Li7Zn5Ge3 [P-43m]; r²SCAN; smallest principal plasma frequency ħω_p 4.89 eV; fraction of incident solar radiation absorbed by a flat surface 44 %; Q_LSP (−ε′/ε″) at 633 nm 0.66; R(633 nm) 50 %; visible light transmittance of a film 10 nm thick 65 %; variation of reflectance R with polarisation at 633 nm 0 points
ScTiB2Cl2 [P3m1], wavelength: 633, thickness: 10; PBEsol; smallest principal plasma frequency ħω_p 0.58 eV; R(633 nm) 34 %; Q_LSP (−ε′/ε″) at 633 nm 0.00; CIELAB lightness 68; color coordinate a* -3; yellowness (b*) 2
BaSrPt2P2 [P-3m1], wavelength: 544, thickness: 10; r2SCAN+rVV10; smallest principal plasma frequency ħω_p 1.12 eV; width of the transparency window above the lowest plasmon 0.00 eV; R(544 nm) 49 %; Q_LSP (−ε′/ε″) at 544 nm 0.20; CIELAB lightness 76; color coordinate a* 2
CsPd4Bi5 [P-6m2], wavelength: 633, thickness: 10; r2SCAN+rVV10; smallest principal plasma frequency ħω_p 1.36 eV; ω_p,mid/ω_p,max (principal values) 1; R(633 nm) 72 %; Q_LSP (−ε′/ε″) at 633 nm 0.93; CIELAB lightness 85; color coordinate a* 3